Calculated properties

Crystal & Symmetry & System & Method & WF [eV] \\
\hline
(001)-oriented YFe$_2$Si$_2$ surface & I4/mmm, #139 & Si termination above 2 Fe & r2SCAN meta-GGA & 4.6 \\
(001)-oriented Sc$_6$S$_5$ surface & C2/m, #12 & 3 Sc termination above 3 S & r2SCAN meta-GGA & 4.0 \\
(101)-oriented TiPt$_5$Ga surface & P4/mmm, #123 & Pt termination above Pt and TiGa & r2SCAN meta-GGA & 5.0 \\
(10-11)-oriented YNiAl$_4$Ge$_2$ surface & R-3m, #166 & a half-occupied layer of Y termination above Al & r2SCAN meta-GGA & 3.6 \\
(111)-oriented half-Heusler TiIrSb surface & F-43m, #216 & Ti termination above Ir & r2SCAN meta-GGA & 3.7 \\
AgCu2AsS4 & I-42m & (102) surface, ending in S over AgCu2AsS2 & r2SCAN meta-GGA & 5.8 \\
(110)-oriented CrMnAl surface & I4mm, #107 & CrMnAl termination above CrMnAl & r2SCAN meta-GGA & 4.6 \\
(010)-oriented Cu$_2$CdGeSe$_3$S surface & Cm, #8 & CdGeSeS termination above CuSe & r2SCAN meta-GGA & 5.2 \\